Computed values

| formula | case | functional | remark | site-projected s spin magnetisation (PAW sphere) [electrons] | atomic p spin population (PAW sphere) [electrons] | d-orbital spin population in the atom's PAW sphere [electrons] |
|---|---|---|---|---|---|---|
| amorphous In-Ga-Zn oxide (In:Ga:Zn = 2:1:3) | In atom (neighbours O at 2.07, 2.16, 2.26, 2.29 and 2.60 Å; nearest metal Zn at 2.97 Å; 1.76 Å from the defect) with the most spin in its sphere at an O vacancy (charge +1; the missing O was bonded to 2 In and 2 Zn; nearest metals In at 1.8 Å, Zn at 1.8 Å, Zn at 2.4 Å, In at 2.4 Å and Zn at 3.7 Å) | HSE06 on r2SCAN geometries | a learned potential made the glass; it may ionize in a larger cell; this form is never the stable one in HSE06 | 0.127 | 0.078 | 0.007 |
| amorphous Ga-Zn-O with Ga:Zn = 5:1 | Ga atom (neighbours O at 1.80, 1.83 and 1.84 Å; nearest metal Ga at 2.51 Å; 4.83 Å from the defect) with the most spin in its sphere at an O vacancy holding one H (charge 0; as H on metal; the missing O was bonded to 3 Ga; nearest metals Ga at 1.7 Å, Ga at 1.8 Å, Ga at 2.4 Å, Ga at 3.4 Å and Ga at 3.7 Å) | HSE06 on r2SCAN geometries | a learned potential made the glass; this form is never the stable one in HSE06 | 0.065 | 0.120 | 0.019 |